clean monoclinic HfO2(-111) surface, surface Hf atom (bonded to 6 O, and to Cl of the adsorbate; 1.1 Å below the adsorbate-free surface's top heavy atom; one of 2 alike) beside intact adsorbed AlCl3, surface concentration Γ = 0.76 nm⁻² / HSE06 ΔSCF on r2SCAN+rVV10 geometries (remark: its lab check passed, but had no case like this; less sure for a transition metal in a compound) / ΔBE(Hf 4f7/2) vs. the substrate peak 0.22 eV